At the RPBE ΔSCF on r²SCAN+rVV10 geometries level, a surface Ir atom (bonded to 9 Ir, and to Ge of the adsorbate; level with the adsorbate-free surface's top heavy atom) beside intact adsorbed GeCl4 on bare Ir(111) (coverage 0.98 per nm²) (remark: its lab check passed, but had no case like this; partly dissociated, with a bond stretched by over 18%; at best metastable, as a reacted form is lower) shows an Ir 4f7/2 core-level binding energy relative to E$_F$ (calibrated against one experimental peak) of 60.52 eV and an iridium 4f7/2 core-electron binding energy shift (ΔCEBE) from the same level in the substrate of -0.28 eV.